First-principles data

formula	system	theory	remark	ΔEf w.r.t. 0.125 SrTiO₃ + 0.875 BaTiO₃ (both perovskite) [meV per formula unit]
perovskite (SrTiO₃)_8 containing 7 substitutional Ba at Sr positions	one quasi-random structure, cell and atomic positions fully optimized	GGA-PBEsol	not checked against measurements	8.6